Crystal, System, Theory, Remark, Result
reaction Co(iPr-amd)2* + H* → Co(iPr-amd)* + HiPr-amd* on Co(0001), "HiPr-amd: N,N'-diisopropylacetamidine, iPr-amd: N,N'-diisopropylacetamidinate", harmonic transition-state theory on rev-vdW-DF2, this method missed its lab check on barriers; a lower minimum lies just before the saddle; DFT didn't follow the whole path, base-10 logarithm of the per-site forward rate constant in s⁻¹ at 200 °C and unit coverages 4.2; base-10 logarithm of the per-site forward rate constant in s⁻¹ at 300 °C and unit coverages 6.0; base-10 logarithm of the per-site forward rate constant in s⁻¹ at 400 °C and unit coverages 7.2
Ir(cyclo[CCH2CH2CHCHCH2CH2CH])(EtCp)* ⟶ Ir(EtCp)* + cyclo[CCH2CH2CHCHCH2CH2CH]* over iridium(211), -, harmonic transition-state theory on r2SCAN+rVV10//rev-vdW-DF2, "the same calculation in rev-vdW-DF2 missed its lab check on barriers; an adsorbate's ring lies on the surface, and has nearly left its metal; the saddle has no imaginary mode on a rigid slab", "base-10 logarithm of the forward reaction rate constant in s⁻¹ at 200 °C 11.0; base-10 logarithm of the forward reaction rate constant in s⁻¹ at 300 °C 11.3; base-10 logarithm of the forward reaction rate constant in s⁻¹ at 400 °C 11.6; log10 of the site-normalized backward rate constant in s⁻¹ at unit coverages, 300 °C 6.6"
decomposition of CH3CH2CHC* into CH3CHCHC* and H* over Si/Ti-terminated TiSi2(131) in the C54 phase (lattice constants ordered a < b < c), -, harmonic transition-state theory on optB88-vdW//rev-vdW-DF2, the same calculation in rev-vdW-DF2 missed its lab check on barriers, "base-10 logarithm of the forward reaction rate constant in s⁻¹ at 200 °C 10.2; base-10 logarithm of the forward reaction rate constant in s⁻¹ at 300 °C 10.7; base-10 logarithm of the forward reaction rate constant in s⁻¹ at 400 °C 11.1; log10 of the site-normalized backward rate constant in s⁻¹ at unit coverages, 300 °C 10.2"
reaction Ru(dmpd)2* + O* → Ru(CH3C(CH)CHC(CH2)CH3)(dmpd)* + OH* on Ru(10-15) precovered with 5.9 O per nm², "1.69 nm² cell, dmpd: 2,4-dimethylpentadienyl", harmonic transition-state theory on optB88-vdW//rev-vdW-DF2, "the same calculation in rev-vdW-DF2 missed its lab check on clean surfaces' barriers; the layer rearranges into a higher form than its reference, and a lower one may exist; the search may have missed a lower arrangement of the layer; may be too fast, as any rise to the separated fragments isn't counted", base-10 logarithm of the per-site forward rate constant in s⁻¹ at 200 °C and unit coverages -4.4; base-10 logarithm of the per-site forward rate constant in s⁻¹ at 300 °C and unit coverages -1.3; base-10 logarithm of the per-site forward rate constant in s⁻¹ at 400 °C and unit coverages 0.8
reaction Hf(CH3O)(MeCp)2N* + H* → Hf(MeCp)2N* + CH3OH* on Hf/N-terminated HfN(100), -, harmonic transition-state theory on rev-vdW-DF2, this method missed its lab check on barriers; a much lower path may exist, base-10 logarithm of the per-site forward rate constant in s⁻¹ at 200 °C and unit coverages -15.6; base-10 logarithm of the per-site forward rate constant in s⁻¹ at 300 °C and unit coverages -10.6; base-10 logarithm of the per-site forward rate constant in s⁻¹ at 400 °C and unit coverages -7.1
the reaction Al(CH3)F* → Al(CH3)* + F* on Rh(100), -, harmonic transition-state theory on optB88-vdW//rev-vdW-DF2, the same calculation in rev-vdW-DF2 missed its lab check on barriers, "base-10 logarithm of the forward reaction rate constant in s⁻¹ at 200 °C 2.7; base-10 logarithm of the forward reaction rate constant in s⁻¹ at 300 °C 4.5; base-10 logarithm of the forward reaction rate constant in s⁻¹ at 400 °C 5.8; log10 of the site-normalized backward rate constant in s⁻¹ at unit coverages, 300 °C 10.7"
I loss from SiI3OCH3* to give SiI2OCH3* and I* on the Si-terminated (10-12) facet of NbSi2 already carrying 11.7 O adatoms per nm², slab area 1.53 × 10⁻¹⁴ cm² per cell, harmonic transition-state theory on RPBE//rev-vdW-DF2, "the surface itself rearranges; the layer has a lower arrangement that the search missed; the layer rearranges into a higher form than its reference, and a lower one may exist; may include a further rebuilding of the surface; the reactant is unbound in this method, so this means little", base-10 logarithm of the forward reaction rate constant in s⁻¹ at 200 °C 3.3; base-10 logarithm of the forward reaction rate constant in s⁻¹ at 300 °C 4.9; base-10 logarithm of the forward reaction rate constant in s⁻¹ at 400 °C 6.1
the reaction Co(CH2CHCH2)(CO)3* → Co(CH2CHCH)(CO)3* + H* on Co/Si-terminated CoSi(100) precovered with 5.1 I per nm², 1.56 nm² cell, harmonic transition-state theory on optB88-vdW//rev-vdW-DF2, "the same calculation in rev-vdW-DF2 missed its lab check on clean surfaces' barriers; may be too fast, as any rise to the separated fragments isn't counted", "base-10 logarithm of the forward reaction rate constant in s⁻¹ at 200 °C -8.8; base-10 logarithm of the forward reaction rate constant in s⁻¹ at 300 °C -5.5; base-10 logarithm of the forward reaction rate constant in s⁻¹ at 400 °C -3.2; common logarithm of the reaction probability per surface collision from the gas phase at 300 °C, layer blocking not included -18.4"
reaction Ni(tmeda)Cl* + Al(CH3)3Cl* → Ni(tmeda)(CH3)Cl* + Al(CH3)2Cl* on Al-terminated Ni2Al3(10-11), tmeda: tetramethylethylenediamine, harmonic transition-state theory on r2SCAN+rVV10//rev-vdW-DF2, the same calculation in rev-vdW-DF2 missed its lab check on barriers, base-10 logarithm of the per-site forward rate constant in s⁻¹ at 200 °C and unit coverages -0.8; base-10 logarithm of the per-site forward rate constant in s⁻¹ at 300 °C and unit coverages 1.5; base-10 logarithm of the per-site forward rate constant in s⁻¹ at 400 °C and unit coverages 3.2
H2O_ads + F_ads → HF_ads + OH_ads on mixed Al/Cu-terminated θ-CuAl2(101), -, harmonic transition-state theory on optB88-vdW//rev-vdW-DF2, the same calculation in rev-vdW-DF2 missed its lab check on barriers; a lower minimum lies just before the saddle, base-10 logarithm of the per-site forward rate constant in s⁻¹ at 200 °C and unit coverages 6.5; base-10 logarithm of the per-site forward rate constant in s⁻¹ at 300 °C and unit coverages 7.8; base-10 logarithm of the per-site forward rate constant in s⁻¹ at 400 °C and unit coverages 8.7
"F-transfer step from adsorbed SiF3 to the Pt(111) surface, SiF3* → SiF2* + F*", -, harmonic transition-state theory on r2SCAN+rVV10//rev-vdW-DF2, the same calculation in rev-vdW-DF2 missed its lab check on barriers, "base-10 logarithm of the forward reaction rate constant in s⁻¹ at 200 °C -5.8; base-10 logarithm of the forward reaction rate constant in s⁻¹ at 300 °C -2.5; base-10 logarithm of the forward reaction rate constant in s⁻¹ at 400 °C -0.2; log10 of the site-normalized backward rate constant in s⁻¹ at unit coverages, 300 °C 10.2"
"splitting of Zr(CH3O)(CH3)* into Zr(CH3)* and CH3O* on the silicon-terminated (021) face of ZrSi2 (c the shortest axis, b the longest)", -, harmonic transition-state theory on r2SCAN+rVV10//rev-vdW-DF2, "the same calculation in rev-vdW-DF2 missed its lab check on barriers; the barrier may be too low, as DFT didn't follow the whole path", "base-10 logarithm of the forward reaction rate constant in s⁻¹ at 200 °C 2.8; base-10 logarithm of the forward reaction rate constant in s⁻¹ at 300 °C 4.6; base-10 logarithm of the forward reaction rate constant in s⁻¹ at 400 °C 5.9; log10 of the site-normalized backward rate constant in s⁻¹ at unit coverages, 300 °C 4.6"
reaction Ti(N(CH3)2)2Cl2* → Ti(N(CH3)2)Cl2* + N(CH3)2* on Al-terminated Al3Ti(110) precovered with 7.1 CH3 per nm², slab area 1.4 × 10⁻¹⁴ cm² per cell, harmonic transition-state theory on r2SCAN+rVV10//rev-vdW-DF2, "the same calculation in rev-vdW-DF2 missed its lab check on clean surfaces' barriers; an adsorbed state may be short-lived; the layer has a lower arrangement that the search missed; the layer rearranges into a higher form than its reference, and a lower one may exist; the search may have missed a lower arrangement of the layer; the layer is metastable; only an estimate, as no saddle converged; may be too fast, as any rise to the separated fragments isn't counted", base-10 logarithm of the forward reaction rate constant in s⁻¹ at 200 °C -22.1; base-10 logarithm of the forward reaction rate constant in s⁻¹ at 300 °C -16.6; base-10 logarithm of the forward reaction rate constant in s⁻¹ at 400 °C -12.7
"Rh(CH2CHCH2)(CO)2* → Rh(CH2CCH2)(CO)2* + H* on Si-terminated RhSi(011) (MnP type, b < a < c) with 7.6 I nm⁻² preadsorbed", slab area 1.58 × 10⁻¹⁴ cm² per cell, harmonic transition-state theory on r2SCAN+rVV10//rev-vdW-DF2, "the same calculation in rev-vdW-DF2 missed its lab check on clean surfaces' barriers; an adsorbed state may be short-lived; may be too fast, as any rise to the separated fragments isn't counted", base-10 logarithm of the forward reaction rate constant in s⁻¹ at 200 °C -18.7; base-10 logarithm of the forward reaction rate constant in s⁻¹ at 300 °C -13.2; base-10 logarithm of the forward reaction rate constant in s⁻¹ at 400 °C -9.3
CH3CH(CH3)OH* → CH3CH(CH3)O* + H* on Mo(110) already carrying 2.9 × 10¹⁴ (CH3)3CN/cm², slab area 1.75 × 10⁻¹⁴ cm² per cell, harmonic transition-state theory on optB88-vdW//rev-vdW-DF2, "the same calculation in rev-vdW-DF2 missed its lab check on clean surfaces' barriers; may be too fast, as any rise to the separated fragments isn't counted", base-10 logarithm of the forward reaction rate constant in s⁻¹ at 200 °C 11.1; base-10 logarithm of the forward reaction rate constant in s⁻¹ at 300 °C 11.3; base-10 logarithm of the forward reaction rate constant in s⁻¹ at 400 °C 11.4
the reaction C2H2* → CHC* + H* on Si-terminated HfSi(210) (axes b < c < a), -, harmonic transition-state theory on RPBE//rev-vdW-DF2, "the barrier may be too low, as DFT didn't follow the whole path", "base-10 logarithm of the forward reaction rate constant in s⁻¹ at 200 °C 1.2; base-10 logarithm of the forward reaction rate constant in s⁻¹ at 300 °C 3.4; base-10 logarithm of the forward reaction rate constant in s⁻¹ at 400 °C 5.0; log10 of the site-normalized backward rate constant in s⁻¹ at unit coverages, 300 °C 7.2; reactive sticking coefficient at 300 °C (log10) -0.3"
CH3C* → CH3* + C* on a mixed Mo/Si-terminated (110) surface of tetragonal-phase MoSi2, -, harmonic transition-state theory on r2SCAN+rVV10//rev-vdW-DF2, the same calculation in rev-vdW-DF2 missed its lab check on barriers, "base-10 logarithm of the forward reaction rate constant in s⁻¹ at 200 °C -6.9; base-10 logarithm of the forward reaction rate constant in s⁻¹ at 300 °C -3.5; base-10 logarithm of the forward reaction rate constant in s⁻¹ at 400 °C -1.1; log10 of the site-normalized backward rate constant in s⁻¹ at unit coverages, 300 °C 4.0"
reaction IrCl(CO)3* → IrCl(CO)2* + CO* on Al/Ir-terminated IrAl(110) precovered with 5.9 Cl per nm², slab area 1.02 × 10⁻¹⁴ cm² per cell, harmonic transition-state theory on r2SCAN+rVV10//rev-vdW-DF2, "the same calculation in rev-vdW-DF2 missed its lab check on clean surfaces' barriers; the layer rearranges into a higher form than its reference, and a lower one may exist; an adsorbed state may be short-lived; the surface itself rearranges; may be too fast, as any rise to the separated fragments isn't counted; further bonds break past the saddle", base-10 logarithm of the forward reaction rate constant in s⁻¹ at 200 °C 8.2; base-10 logarithm of the forward reaction rate constant in s⁻¹ at 300 °C 9.0; base-10 logarithm of the forward reaction rate constant in s⁻¹ at 400 °C 9.6
reaction iPr-dad* → CH3CH(CH3)NCHCH* + CH3CH(CH3)N* on Al-terminated NiAl(100), "iPr-dad: 1,4-diisopropyl-1,4-diazabutadiene", harmonic transition-state theory on rev-vdW-DF2, this method missed its lab check on barriers, "base-10 logarithm of the forward reaction rate constant in s⁻¹ at 200 °C 7.0; base-10 logarithm of the forward reaction rate constant in s⁻¹ at 300 °C 8.1; base-10 logarithm of the forward reaction rate constant in s⁻¹ at 400 °C 8.9; log10 of the site-normalized backward rate constant in s⁻¹ at unit coverages, 300 °C 0.2; reactive sticking coefficient at 300 °C (log10) 0.0"
reaction SiH2Cl2* → SiH2Cl* + Cl* on Si-terminated CoSi2(111) precovered with 3.4 (EtCp) per nm², slab area 1.49 × 10⁻¹⁴ cm² per cell, harmonic transition-state theory on optB88-vdW//rev-vdW-DF2, "the same calculation in rev-vdW-DF2 missed its lab check on clean surfaces' barriers; the layer has a lower arrangement that the search missed; only an estimate, as no saddle converged", "base-10 logarithm of the forward reaction rate constant in s⁻¹ at 200 °C -10.0; base-10 logarithm of the forward reaction rate constant in s⁻¹ at 300 °C -6.0; base-10 logarithm of the forward reaction rate constant in s⁻¹ at 400 °C -3.2; common logarithm of the reaction probability per surface collision from the gas phase at 300 °C, layer blocking not included -17.6"
the reaction CH3CH* → CH3C* + H* on Si/Ti-terminated Ti5Si3(0001), -, harmonic transition-state theory on optB88-vdW//rev-vdW-DF2, the same calculation in rev-vdW-DF2 missed its lab check on barriers; the program warned about an electronic state, "base-10 logarithm of the forward reaction rate constant in s⁻¹ at 200 °C 8.6; base-10 logarithm of the forward reaction rate constant in s⁻¹ at 300 °C 9.3; base-10 logarithm of the forward reaction rate constant in s⁻¹ at 400 °C 9.9; log10 of the site-normalized backward rate constant in s⁻¹ at unit coverages, 300 °C -0.5"
SiH3CH3* → CH3* + SiH3* on NiSi2(111) with Si termination and a PF3 precoverage of 1.7 per nm², slab area 1.15 × 10⁻¹⁴ cm² per cell, harmonic transition-state theory on r2SCAN+rVV10//rev-vdW-DF2, the same calculation in rev-vdW-DF2 missed its lab check on clean surfaces' barriers, "base-10 logarithm of the forward reaction rate constant in s⁻¹ at 200 °C -5.6; base-10 logarithm of the forward reaction rate constant in s⁻¹ at 300 °C -2.7; base-10 logarithm of the forward reaction rate constant in s⁻¹ at 400 °C -0.7; common logarithm of the reaction probability per surface collision from the gas phase at 300 °C, layer blocking not included -14.8"
the reaction Ti(CH3)2(Cp)* → Ti(CH3)2* + (Cp)* on N/Ti-terminated TiN(100), -, harmonic transition-state theory on rev-vdW-DF2, this method missed its lab check on barriers; the saddle has no imaginary mode on a rigid slab, "base-10 logarithm of the forward reaction rate constant in s⁻¹ at 200 °C -3.1; base-10 logarithm of the forward reaction rate constant in s⁻¹ at 300 °C -0.1; base-10 logarithm of the forward reaction rate constant in s⁻¹ at 400 °C 2.1; log10 of the site-normalized backward rate constant in s⁻¹ at unit coverages, 300 °C 8.5"
surface step Si2H6* + Cl* → SiH3SiH2* + HCl* on the Ni/Si-terminated NiSi(111) surface at a preadsorbed Cl coverage of 6.9 nm⁻², slab area 1.16 × 10⁻¹⁴ cm² per cell, harmonic transition-state theory on rev-vdW-DF2, "this method missed its lab check on clean surfaces' barriers; the layer rearranges into a higher form than its reference, and a lower one may exist; the surface itself rearranges", base-10 logarithm of the per-site forward rate constant in s⁻¹ at 200 °C and unit coverages 0.8; base-10 logarithm of the per-site forward rate constant in s⁻¹ at 300 °C and unit coverages 2.8; base-10 logarithm of the per-site forward rate constant in s⁻¹ at 400 °C and unit coverages 4.2
WOF4* → WOF3* + F* step on Si-terminated t-WSi2(112) at a CH3 precoverage of 4.8 nm⁻², slab area 1.24 × 10⁻¹⁴ cm² per cell, harmonic transition-state theory on r2SCAN+rVV10//rev-vdW-DF2, "the same calculation in rev-vdW-DF2 missed its lab check on clean surfaces' barriers; the layer rearranges into a higher form than its reference, and a lower one may exist; may be too fast, as any rise to the separated fragments isn't counted", "base-10 logarithm of the forward reaction rate constant in s⁻¹ at 200 °C -2.8; base-10 logarithm of the forward reaction rate constant in s⁻¹ at 300 °C -0.3; base-10 logarithm of the forward reaction rate constant in s⁻¹ at 400 °C 1.5; common logarithm of the reaction probability per surface collision from the gas phase at 300 °C, layer blocking not included -13.0"
reaction ZrBr* + H* → Zr* + HBr* on Al-terminated D023-ZrAl3(110), -, harmonic transition-state theory on optB88-vdW//rev-vdW-DF2, the same calculation in rev-vdW-DF2 missed its lab check on barriers; a lower minimum lies just before the saddle, base-10 logarithm of the per-site forward rate constant in s⁻¹ at 200 °C and unit coverages -15.0; base-10 logarithm of the per-site forward rate constant in s⁻¹ at 300 °C and unit coverages -10.0; base-10 logarithm of the per-site forward rate constant in s⁻¹ at 400 °C and unit coverages -6.5
conversion of adsorbed AlH(CH3)2F and adsorbed RuF4 into adsorbed Ru(CH3)F4 and adsorbed AlH(CH3)F on Al/Ru-terminated RuAl(110), -, harmonic transition-state theory on optB88-vdW//rev-vdW-DF2, "the same calculation in rev-vdW-DF2 missed its lab check on barriers; only an estimate, as no saddle converged", "base-10 logarithm of the per-site forward rate constant in s⁻¹ at 200 °C and unit coverages 2.0; base-10 logarithm of the per-site forward rate constant in s⁻¹ at 300 °C and unit coverages 3.9; base-10 logarithm of the per-site forward rate constant in s⁻¹ at 400 °C and unit coverages 5.2; log10 of the site-normalized backward rate constant in s⁻¹ at unit coverages, 300 °C -0.6"
reaction IrCl(CO)3* → Ir(CO)3* + Cl* on Si-terminated IrSi(011) (axes b < a < c) precovered with 3.8 N(CH3)2 per nm², slab area 1.57 × 10⁻¹⁴ cm² per cell, harmonic transition-state theory on RPBE//rev-vdW-DF2, "it may split as it lands; may be too fast, as any rise to the separated fragments isn't counted; the reactant is unbound in this method, so this means little", base-10 logarithm of the forward reaction rate constant in s⁻¹ at 200 °C 11.3; base-10 logarithm of the forward reaction rate constant in s⁻¹ at 300 °C 11.4; base-10 logarithm of the forward reaction rate constant in s⁻¹ at 400 °C 11.6
"MoBr4_ads + H_ads → MoBr3_ads + HBr_ads on Mo2N(001) (β phase, Mo/N-terminated)", -, harmonic transition-state theory on RPBE//rev-vdW-DF2, "the program warned about an electronic state; close to its periodic image, so may depend on the cell's size; a much lower path may exist; the path's real top is probably higher; probably too high; only an estimate, as no saddle converged; a reactant or product has no intact minimum", base-10 logarithm of the per-site forward rate constant in s⁻¹ at 200 °C and unit coverages -15.3; base-10 logarithm of the per-site forward rate constant in s⁻¹ at 300 °C and unit coverages -10.0; base-10 logarithm of the per-site forward rate constant in s⁻¹ at 400 °C and unit coverages -6.2
CH3CH2CH* dissociating to CH3CH2C* + H* on Al/Cu-terminated η2-CuAl(001) (b < c < a), -, harmonic transition-state theory on r2SCAN+rVV10//rev-vdW-DF2, the same calculation in rev-vdW-DF2 missed its lab check on barriers, "base-10 logarithm of the forward reaction rate constant in s⁻¹ at 200 °C -1.3; base-10 logarithm of the forward reaction rate constant in s⁻¹ at 300 °C 1.2; base-10 logarithm of the forward reaction rate constant in s⁻¹ at 400 °C 3.1; log10 of the site-normalized backward rate constant in s⁻¹ at unit coverages, 300 °C 4.0"
the reaction Ni(CH2CHCH2)(Cp)* → Ni(CH2CCH2)(Cp)* + H* on Ni-terminated δ-Ni2Si(100) (axes b < a < c) precovered with 22.9 Ni per nm², 1.05 nm² cell, harmonic transition-state theory on optB88-vdW//rev-vdW-DF2, "the same calculation in rev-vdW-DF2 missed its lab check on clean surfaces' barriers; an adsorbate's ring lies on the surface, and has nearly left its metal; an adsorbed state may be short-lived; the program warned about an electronic state; may be too fast, as any rise to the separated fragments isn't counted", base-10 logarithm of the forward reaction rate constant in s⁻¹ at 200 °C 2.4; base-10 logarithm of the forward reaction rate constant in s⁻¹ at 300 °C 4.3; base-10 logarithm of the forward reaction rate constant in s⁻¹ at 400 °C 5.6
CH3CC_ads → CH2CC_ads + H_ads on silicon-terminated Mo5Si3(110), -, harmonic transition-state theory on r2SCAN+rVV10//rev-vdW-DF2, "the same calculation in rev-vdW-DF2 missed its lab check on barriers; the barrier may be too low, as DFT didn't follow the whole path", "base-10 logarithm of the forward reaction rate constant in s⁻¹ at 200 °C -2.1; base-10 logarithm of the forward reaction rate constant in s⁻¹ at 300 °C 0.3; base-10 logarithm of the forward reaction rate constant in s⁻¹ at 400 °C 2.0; log10 of the site-normalized backward rate constant in s⁻¹ at unit coverages, 300 °C 3.6"